Calculated properties

Compound	Symmetry	Theory	Direct excitonic binding energy corrected for screening by lattice polarization [eV]	Radius of the direct exciton with lattice screening [Å]
Ba₂ZnSe₃	Pnma, no. 62	Pollmann-Büttner model on r2SCAN+rVV10, with the ions' screening	0.0515	13.1
2H-PbI₂	P3̄m1, no. 164	Pollmann-Büttner model on r2SCAN+rVV10, with the ions' screening	0.0546	12.7
LiBC	P6₃/mmc, no. 194	Pollmann-Büttner model on r2SCAN, with the ions' screening	0.0066	71.2